Computed values

Sr5CaPb2O8 (space group I-42m, tetragonal) by r2SCAN -> crystallographic density Dx 6.23 g cm⁻³, energy relative to the most stable decomposition products 36 meV atom⁻¹, cohesive energy Ec 4.99 eV/atom
Li4YZnP3 (space group R3m, rhombohedral) by r2SCAN+rVV10 -> crystallographic density Dx 3.19 g cm⁻³, cohesive energy Ec 3.54 eV/atom
CuNOF4 (space group I4cm, tetragonal) by r2SCAN+rVV10 -> crystallographic density Dx 3.12 g cm⁻³, energy relative to the most stable decomposition products 39 meV atom⁻¹, cohesive energy Ec 3.34 eV/atom
TiSe3 (space group P21/m) by r2SCAN+rVV10 -> crystallographic density Dx 5.44 g cm⁻³, energy relative to the most stable decomposition products 11 meV atom⁻¹, cohesive energy Ec 4.22 eV/atom